DFT (PBE) predicts that Cs2O in I422 has a net moment of 0.00 μB/atom.

r2SCAN meta-GGA predicts that NiRh3Be3 intermetallic in R-3 has a net moment of 0.12 μB/atom.

r2SCAN meta-GGA predicts that LuTaN3 (lutetium tantalum nitride) in Pbam has a net moment of 0.00 μB/atom.

r2SCAN+rVV10 gives ScOBr·H2O in P2_1/m a net moment of 0.00 μB/atom.

r2SCAN meta-GGA predicts that YAlTeO6 in P312 has a net moment of 0.00 μB/atom.

DFT (PBE) gives CrI2 (chromium iodide) in Pmmn a net moment of 0.00 μB/atom.

r2SCAN meta-GGA gives FeCoSi (iron cobalt silicide) in Pnma a net moment of 1.14 μB/atom.

r2SCAN meta-GGA gives CeRuB2 (cerium ruthenium boride) in Pnma a net moment of 0.00 μB/atom.

DFT (PBE) predicts that CaNi2Si2 (calcium nickel silicide) in I4/mmm has a net moment of 0.00 μB/atom.

r2SCAN+U predicts that K3Ti2F9 in Cm has a net moment of 0.00 μB/atom.

r2SCAN meta-GGA gives Na2CdGe (sodium cadmium germanide) in P6_3/mmc a net moment of 0.00 μB/atom.

r2SCAN+U gives MnScO3 in R3 a net moment of 0.80 μB/atom.

r2SCAN meta-GGA gives Mn2Au3 in I4/mmm a net moment of 0.00 μB/atom.

r2SCAN+rVV10 predicts that MgBrF in Pmmn has a net moment of 0.00 μB/atom.

r2SCAN meta-GGA gives HfMn3Rh4 in P4/mmm a net moment of 1.70 μB/atom.

r2SCAN meta-GGA predicts that BiO2 in C2/c has a net moment of 0.00 μB/atom.

r2SCAN meta-GGA predicts that Sr3Fe3O8 in Pmmm has a net moment of 0.00 μB/atom.

r2SCAN+rVV10 predicts that PbGeTeO6 in P312 has a net moment of 0.00 μB/atom.

r2SCAN meta-GGA predicts that K2B12H12 in Fm-3 has a net moment of 0.00 μB/atom.

DFT (PBE) gives Na2MnCl6 (sodium manganese chloride) in P4_2/mnm a net moment of 0.00 μB/atom.

r2SCAN+rVV10 predicts that 2H-MoS2 in P63/mmc has a net moment of 0.00 μB/atom.

r2SCAN+U gives Li5Al3V2O10 (lithium aluminum vanadium oxide) in C2/m a net moment of 0.00 μB/atom.

r2SCAN meta-GGA predicts that NaNiTiF7 (sodium nickel titanium fluoride) in Imma has a net moment of 0.00 μB/atom.

r2SCAN meta-GGA predicts that GeSi2As in P-3m1 has a net moment of 0.00 μB/atom.